Calculated properties

At the DFT-LDA level, a sheet of molybdenum diselenide (MoSe₂) shows a reciprocal of the direction-averaged inverse hole effective mass of 0.632 m0.
At the LAK level, La2LuAl3O9 [Cmmm] (at 1.5 GPa) shows a reciprocal of the direction-averaged inverse hole effective mass of 0.896 m0.